Simulation summary

Formula & Symmetry & System & Theory & Remark & Result \\
\hline
Bi5Ir5Ta4 & I-4 & using the Ta4Ir5Sb5 cell parameters & HSE06 & - & calculated VBM–CBM gap 1.33 eV \\
Au2NiSn & P4/mmm & - & GAM & without LO-TO splitting & highest-frequency Γ mode without LO–TO splitting 165 cm^-1 \\
SrGe2I6 & C2/m & +1% isotropic strain within the (001) plane & B3LYP & - & calculated smallest direct gap 3.501 eV \\
B8 beryllium selenide & - & pressurized to 2 GPa & HSE06 & - & change in cell volume -1.979 % \\
AuFeY2 & P4/mmm & +1.5% isotropic strain within the (001) plane & PBEsol & - & lattice strain Δd/d_0 of the (001) planes -1.512 % \\
Hg3Mg3Se4Te2 & P3m1 & - & PET-MAD-S 1.6 (machine-learned potential) & - & cell volume per atom 30.2 Å³ per atom \\
cobalt diselenide & C2/m & pressurized to 9 GPa & HSE06 & - & average DOS within approximately ±0.2 eV of the Fermi level 0.141 states/eV per atom \\
Hf2Ti2SnS10 & C2/m & +2.4% biaxial strain in the (100) plane, other dimensions held & vdW-DF-cx & - & calculated smallest direct gap 0.654 eV \\